Computed values

compound, space group, system, functional, V/N [Å^3/atom]
WTeO6, R-3, +3% biaxial strain in the (0001) plane, DFT-PBE, 13
LaPt2Si2, "P4/nmm, #129", -, PET-MAD-S 1.6 (machine-learned potential), 18